Calculated properties

According to SG4, Ta$_4$Nb$_7$ (No. 2) has an electronic DOS in a window of about ±0.4 eV centered on the Fermi energy of 1.419 states/eV per atom.
At the BEEF-vdW level, PtFe$_6$Ni$_7$ (No. 123) shows an electronic DOS in a window of about ±0.4 eV centered on the Fermi energy of 0.845 states/eV per atom, a spin polarization near the Fermi level of -44.99 % and a largest atomic spin magnetic moment of 2.652 Bohr magnetons.